Simulation summary

According to r²SCAN+rVV10 on rev-vdW-DF2 geometries, an ordered monolayer of the thiol C10H5F17S (R-SH → RS* + H*, R = 1H,1H,2H,2H-perfluorodecyl, H* on a surface anion) on bare (0001) surface of α-Al2O3 (1-molecule cell, 2.56 molecules/nm²) (remark: this kind of calculation missed its lab check; such changes were mostly too negative) has a change in work function after coating, taken as the vacuum-level step with band bending neglected of 0.14 eV.
At the BEEF-vdW on rev-vdW-DF2 geometries level, an ordered monolayer of the sulfonic acid C18H38O3S (R-SO3H → RSO3* + H*, R = octadecyl, H* on a surface anion) on bare anatase TiO2(101) (5.17 molecules per nm², 2 per cell) (remark: this kind of calculation missed its lab check; such changes were mostly too negative) shows a change in work function after coating, taken as the vacuum-level step with band bending neglected of -0.79 eV.
According to r²SCAN+rVV10 on rev-vdW-DF2 geometries, an ordered monolayer of the silanetriol C4H12O3Si (O-H* + R-Si(OH)3 → O-Si(OH)2R* + H2O, R = butyl) on β-Si3N4(0001) (6.0 OH/nm², 6.0 NH/nm²) (2-molecule cell, 4 molecules/nm²) (remark: this kind of calculation missed its lab check; such changes were mostly too negative; the silanes aren't cross-linked) has a change in work function after coating, taken as the vacuum-level step with band bending neglected of -1.64 eV.
At the optB88-vdW on rev-vdW-DF2 geometries level, an ordered monolayer of the phosphonic acid C6H7O3P (R-PO(OH)2 → RPO3* + H2, R = phenyl) on uncoated TiN(100) substrate (1-molecule cell, 3.74 molecules/nm²) (remark: this kind of calculation missed its lab check; such changes were mostly too negative; noisy by about 0.05 eV) shows a work function change upon coating of 0.41 eV.
According to optB88-vdW on rev-vdW-DF2 geometries, an ordered monolayer of the thiol C6H5F9S (R-SH → RS* + H*, R = 1H,1H,2H,2H-perfluorohexyl, H* on a surface anion) on bare Cu2O(111) (1.61 molecules per nm², 1 per cell) (remark: this kind of calculation missed its lab check; such changes were mostly too negative; a non-stoichiometric surface may be more stable; includes a rearrangement of the surface) has a change in work function after coating, taken as the vacuum-level step with band bending neglected of -1.05 eV.
According to rev-vdW-DF2, an ordered monolayer of the carboxylic acid C5H10O2 (R-COOH → RCOO* + ½ H2, R = butyl) on unmodified copper (100) (1-molecule cell, 3.94 molecules/nm²) (remark: this kind of calculation missed its lab check; such changes were mostly too negative) has a work function change upon coating of -0.84 eV.
At the rev-vdW-DF2 level, an ordered monolayer of the silanetriol C18H40O3Si (O-H* + R-Si(OH)3 → O-Si(OH)2R* + H2O, R = octadecyl) on 4H-SiC(0001), with one OH on each top Si atom (4.88 molecules per nm², 2 per cell) (remark: this kind of calculation missed its lab check; on the hexagonally stacked one of this polytype's two terraces; such changes were mostly too negative; the silanes aren't cross-linked) shows a change in work function after coating, taken as the vacuum-level step with band bending neglected of 0.86 eV.
According to BEEF-vdW on rev-vdW-DF2 geometries, an ordered monolayer of the alcohol C4H10O (R-OH → RO* + H*, R = butyl, H* on a surface anion) on HfO2(001) (monoclinic, clean surface) (1-molecule cell, 3.79 molecules/nm²) (remark: this kind of calculation missed its lab check; such changes were mostly too negative) has a change in work function after coating, taken as the vacuum-level step with band bending neglected of -1.41 eV.
According to rev-vdW-DF2, an ordered monolayer of the thiol C2H6S (R-SH → RS* + ½ H2, R = ethyl) on bare Ru(0001) (5.29 molecules per nm², 1 per cell) (remark: this kind of calculation missed its lab check; such changes were mostly too negative) has a work function change upon coating of -2.47 eV.
According to rev-vdW-DF2, an ordered monolayer of the sulfonic acid C8H18O3S (R-SO3H → RSO3* + ½ H2, R = octyl) on unmodified tungsten (110) (1-molecule cell, 4.72 molecules/nm²) (remark: this kind of calculation missed its lab check; such changes were mostly too negative) has a work function change upon coating of -3.48 eV.
At the rev-vdW-DF2 level, an ordered monolayer of the phosphonic acid C12H27O3P (R-PO(OH)2 → RPO3H* + ½ H2, R = dodecyl) on unmodified cobalt (0001) (1-molecule cell, 3.17 molecules/nm²) (remark: this kind of calculation missed its lab check; such changes were mostly too negative) shows a work function change upon coating of -1.09 eV.
At the rev-vdW-DF2 level, an ordered monolayer of the carboxylic acid C12H24O3 (R-COOH → RCOO* + H*, R = 11-hydroxyundecyl, H* on a surface anion) on WO3(001) (monoclinic, clean surface) (1-molecule cell, 1.84 molecules/nm²) (remark: this kind of calculation missed its lab check; such changes were mostly too negative; protons moved, so the layer isn't quite the equation's product) shows a change in work function after coating, taken as the vacuum-level step with band bending neglected of -1.26 eV.